Calculated properties

With r2SCAN+rVV10, we obtain for perovskite BaTiO3 with 2 Nb for Ti and 1 Ba vacancy in 8 formula units (lowest arrangement found, stress-free, space group Cm, pseudocubic axes a ≤ b ≤ c) (remark: not checked against measurements; the cell is polar, so this may be a frozen ferroelectric's response; includes local shifts around the defects) an ionic polarization from formal charges of 14.9 μC/cm².
With r2SCAN+rVV10, we obtain for (Be, W) co-doped anatase TiO2 (1 Be_Ti + 1 W_Ti in 8 f.u.) (most stable arrangement identified, P1 cell fully relaxed at 0 GPa, ideal anatase axis convention with a ≤ b) (remark: not checked against measurements; the cell is polar, so this may be a frozen ferroelectric's response; includes local shifts around the defects) an ionic polarization from formal charges of 12.9 μC/cm².
With PBEsol, we obtain for anatase-type TiO2 doped with 1 Ti-site Al and 1 O-site Cl per 8 formula units (most stable arrangement identified, P1 cell fully relaxed at 0 GPa, ideal anatase axis convention with a ≤ b) (remark: not checked against measurements; the cell is polar, so this may be a frozen ferroelectric's response; includes local shifts around the defects) an ionic polarization from formal charges of 7.7 μC/cm².
Calculations on perovskite SrTiO3 with 1 Ce for Ti in 4 formula units (stress-free, space group P1, pseudocubic axes a ≤ b ≤ c) with LDA (remark: not checked against measurements; the cell is polar, so this may be a frozen ferroelectric's response; omits the quantum motion that keeps real SrTiO3 non-polar; includes local shifts around the defects) yield an ionic polarization from formal charges of 23.3 μC/cm².
With PBEsol, we obtain for rutile TiO2 with 1 Al for Ti and 1 P for Ti in 16 formula units (lowest arrangement found, stress-free, space group P1, the ideal rutile cell's axes a ≤ b) (remark: not checked against measurements; the rutile cell can't hold a distortion that may lower it; the cell is polar, so this may be a frozen ferroelectric's response; undoped rutile TiO2 comes out much too soft; includes local shifts around the defects) an ionic polarization from formal charges of 14.9 μC/cm².
Calculations on the Ruddlesden-Popper phase Sr5Ti4O13 ((001) film clamped to the lattice of SrRuO3, space group Cc, the ideal Ruddlesden-Popper cell's axes a ≤ b) with PBEsol (remark: not checked against measurements; functionals disagree on whether it's polar; the cell is polar, so this may be a frozen ferroelectric's response; its symmetry isn't settled) yield an ionic polarization from formal charges of 6.4 μC/cm².
Calculations on rutile TiO2 with 2 Al for Ti and 1 O vacancy in 16 formula units (lowest arrangement found, (001) film clamped to the lattice of RuO2, space group Cm, the ideal rutile cell's axes a ≤ b) with PBEsol (remark: not checked against measurements; the rutile cell can't hold a distortion that may lower it; functionals disagree on whether it's polar; the cell is polar, so this may be a frozen ferroelectric's response; undoped rutile TiO2 comes out much too soft; includes local shifts around the defects) yield an ionic polarization from formal charges of 7.3 μC/cm².
Calculations on rutile TiO2 with 3 Te for Ti in 8 formula units (one quasi-random cell, stress-free, space group C2, the ideal rutile cell's axes a ≤ b) with PBEsol (remark: not checked against measurements; the cell is polar, so this may be a frozen ferroelectric's response; undoped rutile TiO2 comes out much too soft; includes local shifts around the defects) yield an ionic polarization from formal charges of 26.9 μC/cm².
Calculations on rutile TiO2 with 1 Ti replaced by Zr in a supercell of 8 formula units ((101) film coherently strained to MoO2, space group P1, axes of the ideal rutile cell) with PBEsol (remark: not checked against measurements; for one orientation of the dopants; the cell is polar, so this may be a frozen ferroelectric's response; undoped rutile TiO2 comes out much too soft; includes local shifts around the defects) yield an ionic polarization from formal charges of 9.5 μC/cm².
Calculations on a SrTiO3–BaZrO3 perovskite superlattice with (110) orientation (1 and 1 cation planes in turn, stress-free, space group Fmm2, pseudocubic axes a ≤ b) with LDA (remark: not checked against measurements; the cell is polar, so this may be a frozen ferroelectric's response; omits the quantum motion that keeps real SrTiO3 non-polar) yield an ionic polarization from formal charges of 22.9 μC/cm².
Calculations on a SrTiO3–BaTiO3 perovskite superlattice with (001) orientation (3 and 1 cation planes in turn, stress-free, space group Pc, pseudocubic axes a ≤ b) with LDA (remark: not checked against measurements; the cell is polar, so this may be a frozen ferroelectric's response; its symmetry isn't settled; omits the quantum motion that keeps real SrTiO3 non-polar) yield an ionic polarization from formal charges of 9.2 μC/cm².
Calculations on BaTiO3 (perovskite) (P4mm phase, (001) film, biaxial strain of -2%, a ≤ b in pseudocubic notation) with PBEsol (remark: not checked against measurements; the cell is polar, so this may be a frozen ferroelectric's response) yield an ionic polarization from formal charges of 25.7 μC/cm².
Calculations on a perovskite (BaTiO3)_8 cell with Sc occupying 1 and Ta occupying 1 of the Ti positions (stress-free monoclinic Cm phase, most stable ordering found, pseudocubic frame with a ≤ b ≤ c) with r2SCAN+rVV10 (remark: not checked against measurements; the cell is polar, so this may be a frozen ferroelectric's response; includes local shifts around the defects) yield an ionic polarization from formal charges of 18.5 μC/cm².
With LDA, we obtain for rutile TiO2 with 1 La for Ti and 1 interstitial Li in 8 formula units (lowest arrangement found, stress-free, space group P1, the ideal rutile cell's axes a ≤ b) (remark: not checked against measurements; the rutile cell is partly reconstructed; the cell is polar, so this may be a frozen ferroelectric's response; undoped rutile TiO2 comes out much too soft; includes local shifts around the defects) an ionic polarization from formal charges of 22.2 μC/cm².
With PBEsol, we obtain for perovskite (SrTiO3)_8 containing 1 substitutional Mg at Sr positions (stress-free, space group Amm2, pseudocubic axes a ≤ b ≤ c) (remark: not checked against measurements; the cell is polar, so this may be a frozen ferroelectric's response; omits the quantum motion that keeps real SrTiO3 non-polar; includes local shifts around the defects) an ionic polarization from formal charges of 29.8 μC/cm².
With LDA, we obtain for rutile TiO2 with 1 Ti replaced by Ge in a supercell of 8 formula units ((101) film coherently strained to MoO2, space group P1, axes of the ideal rutile cell) (remark: not checked against measurements; the cell is polar, so this may be a frozen ferroelectric's response; undoped rutile TiO2 comes out much too soft; includes local shifts around the defects) an ionic polarization from formal charges of 3.6 μC/cm².
With r2SCAN+rVV10, we obtain for rutile TiO2 with 2 P for Ti and 2 N for O in 8 formula units (lowest arrangement found, stress-free, space group C2, the ideal rutile cell's axes a ≤ b) (remark: not checked against measurements; the rutile cell is partly reconstructed; the cell is polar, so this may be a frozen ferroelectric's response; undoped rutile TiO2 comes out much too soft; includes local shifts around the defects) an ionic polarization from formal charges of 59.8 μC/cm².
With r2SCAN+rVV10, we obtain for perovskite (SrTiO3)_4 containing 3 substitutional Ba at Sr positions (lowest arrangement found, (110) film at -2% biaxial strain, space group Pmm2, pseudocubic axes a ≤ b) (remark: not checked against measurements; for one orientation of the dopants; the cell is polar, so this may be a frozen ferroelectric's response; omits the quantum motion that keeps real SrTiO3 non-polar; includes local shifts around the defects) an ionic polarization from formal charges of 19.1 μC/cm².
Calculations on perovskite CaTiO3 with 4 Ca replaced by La and 4 Ti by Al in a supercell of 8 formula units (single quasirandom supercell with P1 symmetry at zero stress, pseudocubic axes a, b, c from shortest to longest) with PBEsol (remark: not checked against measurements; the perovskite cell's tilts and polarity may come from its cation order; the cell is polar, so this may be a frozen ferroelectric's response; includes local shifts around the defects) yield an ionic polarization from formal charges of 1.1 μC/cm².
Calculations on the Ruddlesden-Popper phase Sr2TiO4 (epitaxial (001) film at +2% misfit strain, I4/mmm symmetry, axes referred to the undistorted Ruddlesden-Popper cell, a ≤ b) with LDA (remark: not checked against measurements; functionals disagree on whether it's polar) yield an ionic polarization from formal charges of 0.0 μC/cm².
With PBEsol, we obtain for perovskite (SrTiO3)_4 containing 3 substitutional Ba at Sr positions (lowest arrangement found, (110) film clamped to the lattice of SrRuO3, space group Pmm2, pseudocubic axes a ≤ b) (remark: not checked against measurements; for one orientation of the dopants; the cell is polar, so this may be a frozen ferroelectric's response; omits the quantum motion that keeps real SrTiO3 non-polar; includes local shifts around the defects) an ionic polarization from formal charges of 19.3 μC/cm².
Calculations on perovskite SrTiO3 with 1 Sr replaced by La and 1 Ti by Al in a supercell of 4 formula units (minimum-energy configuration among those tried, (001) film, biaxial strain ε∥ = +1%, SG P1, apc ≤ bpc) with r2SCAN+rVV10 (remark: not checked against measurements; for one orientation of the dopants; the cell is polar, so this may be a frozen ferroelectric's response; omits the quantum motion that keeps real SrTiO3 non-polar; includes local shifts around the defects) yield an ionic polarization from formal charges of 4.2 μC/cm².
With PBEsol, we obtain for Ga-substituted rutile TiO2 (8-f.u. supercell, 2 Ga_Ti, 1 oxygen vacancy) (lowest-energy ordering identified, epitaxial (001) film strained biaxially by 0%, P1, parent rutile axes with a ≤ b) (remark: not checked against measurements; functionals disagree on whether it's polar; the cell is polar, so this may be a frozen ferroelectric's response; undoped rutile TiO2 comes out much too soft; includes local shifts around the defects) an ionic polarization from formal charges of 12.9 μC/cm².
With r2SCAN+rVV10, we obtain for rutile TiO2 with 4 Ti replaced by Sn in a supercell of 8 formula units (single SQS, zero stress, space group Cm, ideal rutile axes with a ≤ b) (remark: not checked against measurements; the cell is polar, so this may be a frozen ferroelectric's response; undoped rutile TiO2 comes out much too soft; includes local shifts around the defects) an ionic polarization from formal charges of 6.1 μC/cm².
Calculations on perovskite SrTiO3 with 5 Ca for Sr in 8 formula units (one quasi-random cell, stress-free, space group Pm, pseudocubic axes a ≤ b ≤ c) with r2SCAN+rVV10 (remark: not checked against measurements; the perovskite cell's tilts and polarity may come from its cation order; the cell is polar, so this may be a frozen ferroelectric's response; omits the quantum motion that keeps real SrTiO3 non-polar; includes local shifts around the defects) yield an ionic polarization from formal charges of 13.7 μC/cm².
With PBEsol, we obtain for TiO2 in the rutile structure with Ti partially replaced by Ga and P (1 and 1, respectively, in 8 formula units) (space group P1, lowest-energy configuration sampled, fully relaxed at zero pressure, a ≤ b in the parent rutile frame) (remark: not checked against measurements; functionals give different space groups; the cell is polar, so this may be a frozen ferroelectric's response; undoped rutile TiO2 comes out much too soft; includes local shifts around the defects) an ionic polarization from formal charges of 16.0 μC/cm².
With r2SCAN+rVV10, we obtain for anatase TiO2 with 1 B for Ti and 1 Ta for Ti in 8 formula units (lowest arrangement found, stress-free, space group P1, the ideal anatase cell's axes a ≤ b) (remark: not checked against measurements; the cell is polar, so this may be a frozen ferroelectric's response; includes local shifts around the defects) an ionic polarization from formal charges of 21.3 μC/cm².
Calculations on TiO2 in the rutile structure with Ti partially replaced by Ga and Ta (1 and 1, respectively, in 8 formula units) (lowest-energy config. found, stress = 0, SG Cm, ideal rutile axes, a ≤ b) with PBEsol (remark: not checked against measurements; the cell is polar, so this may be a frozen ferroelectric's response; undoped rutile TiO2 comes out much too soft; includes local shifts around the defects) yield an ionic polarization from formal charges of 6.6 μC/cm².
Calculations on perovskite BaTiO3 with 1 Zr for Ti in 8 formula units (stress-free, space group R3m, pseudocubic axes a ≤ b ≤ c) with PBEsol (remark: not checked against measurements; the cell is polar, so this may be a frozen ferroelectric's response; includes local shifts around the defects) yield an ionic polarization from formal charges of 21.5 μC/cm².
Calculations on a SrTiO3–CaTiO3 perovskite superlattice with (111) orientation (1 and 1 cation planes in turn, stress-free, space group Pmn21, pseudocubic axes a ≤ b ≤ c) with r2SCAN+rVV10 (remark: not checked against measurements; the cell is polar, so this may be a frozen ferroelectric's response; omits the quantum motion that keeps real SrTiO3 non-polar) yield an ionic polarization from formal charges of 8.8 μC/cm².
With r2SCAN+rVV10, we obtain for perovskite SrTiO3 ((111) film at +1% biaxial strain, space group Cc, pseudocubic axes a ≤ b ≤ c) (remark: not checked against measurements; functionals disagree on how polar it is; the cell is polar, so this may be a frozen ferroelectric's response; omits the quantum motion that keeps real SrTiO3 non-polar) an ionic polarization from formal charges of 14.6 μC/cm².
Calculations on Ruddlesden-Popper Sr3Ti2O7 with 1 La for Sr and 1 Na for Sr in 2 formula units (lowest arrangement found, stress-free, space group P1, the ideal Ruddlesden-Popper cell's axes a ≤ b) with PBEsol (remark: not checked against measurements; the cell is polar, so this may be a frozen ferroelectric's response; includes local shifts around the defects) yield an ionic polarization from formal charges of 7.2 μC/cm².